[DFT-LDA] VTiO4 (space group Cmmm), (010) facet, 12.9 Å thick film: surface energy = 0.63 J/m2
[PBE+D3(BJ)] Sr2Li2CTe (space group Pmn21) (remark: doubtful: it includes the strain energy of another functional's geometry): energy of formation = -0.45 eV/atom
[HSE06@PBE] InGaPAs (space group R3m): calculated band gap = 0.74 eV
[DFT-LDA] ZrSeTe (space group P3m1): density of states within about 0.2 eV of the Fermi level = 0.277 states/eV per atom, mean Fermi velocity = 4.474 10⁵ m/s